Computed values

With ωB97M-V//ωB97X-D3(BJ), we obtain for gaseous Zr(NH2)2(NMe2)⁺ (cation of: diamido(dimethylamido)zirconium) a ground-state multiplicity of 1. Calculations on gaseous RhCp(NMe3)⁺ (cation of: (cyclopentadienyl)(trimethylamine)rhodium) with ωB97M-V//ωB97X-D3(BJ) yield a ground-state multiplicity of 2.